Calculated properties

Sc$_{3}$RuGa$_{2}$Al$_{3}$ [P-62m] was studied in DFT-LDA, where its density of electronic states g(E) within roughly 0.4 eV on either side of the Fermi level equals 0.586 states/eV per atom.
Ag$_{2}$HgGeSOTe$_{2}$ [P1] was studied in r2SCAN meta-GGA (remark: doubtful: it relaxed to a cell whose proportions differ from the given one's by over 8%), where its transverse elastic wave velocity in the polycrystal equals 1.321 km/s and its Debye temperature from elastic wave velocities equals 152.7 K.
Within DFT (PBEsol), the (110) B2 AgCd surface (film thickness 11.7 Å) (remark: doubtful: the cells may differ in a second way, such as a distortion that only some of them made, so their differences needn't come from the stated change) is found to have a work function Φ of 4.55 eV.
A $\mathrm{C_{i}}^{0}$ center in Cr$_{5}$B$_{2}$Ge [I4/mcm] (32-site supercell, all Δμ = 0 relative to the elemental phases) was studied in PET-OMAD-S (machine-learned potential), where its formation energy E$_{f}$ equals 1.77 eV.